First-principles data

Within r2SCAN+rVV10, a free-standing (112) film of 8 cation layers cut from tetragonal (P42/nmc) HfO2 (indexed on a 3.6 × 3.6 × 5.2 Å cell, with 1 × (3 O replaced by 2 N) on each face per 36 Å² cell) (remark: not checked against measurements; it may have no barrier to the lower form; only metastable) is found to have a ⟨dM–N⟩ for surface μ_3-N of 2.12 Å, a mean net Bader charge of surface N coordinated to 3 metal atoms of -1.75 e, a ⟨dM–O⟩ for surface μ_3-O of 2.10 Å, a mean net Bader charge of surface O coordinated to 3 metal atoms of -1.31 e, a ⟨dM–O⟩ for surface μ_4-O of 2.24 Å and a mean net Bader charge of surface O coordinated to 4 metal atoms of -1.35 e.
Within PBEsol with a finer k-mesh on r2SCAN+rVV10 geometries, the TiN/o-Hf0.5Zr0.5O2/TiN stack in short circuit ((001)-oriented Pca2_1 film, Ti-terminated (111) electrodes) (10 cation layers, ordered alloy, rock-salt TiN strained to match the film, abrupt interfaces, single domain, polarization referenced to cubic fluorite) (remark: the same calculation in HSE06 missed its lab check; the film became distorted at an interface) is found to have an electron injection barrier at the electrode to which the polarization points of 0.34 eV.
Within r2SCAN molecular dynamics, one impact of a neutral 5 eV Cl atom on structurally rearranged amorphous Si3N4 surface bearing NH2 and NH groups (θ = 0° from the surface normal, impact parameter b = 1.12 Å (N, depth 4.2 Å) and 0.41 Å (Si, depth 5.2 Å), T_slab = 0 K, depth = 0 at the topmost host atom, negative above) (remark: one trajectory, not a mean; a learned potential made the glass) is found to have a change in potential energy ΔU at t = 74.8 fs of 1.29 eV, a change in potential energy ΔU at t = 85.3 fs of 2.50 eV, a change in potential energy ΔU at t = 131.8 fs of 1.98 eV, a change in potential energy ΔU at t = 182.8 fs of 1.12 eV, a change in potential energy ΔU at t = 253.3 fs of 0.72 eV and a change in potential energy ΔU at t = 310.3 fs of 0.55 eV.
Cl at the (11-23)[1-100] symmetric tilt grain boundary in hcp Ru (one solute atom per 0.83 nm²) was studied in r²SCAN (remark: this method missed its lab check), where its segregation energy at the preferred site with respect to the substitutional position in bulk Ru (negative = exothermic) equals -2.21 eV.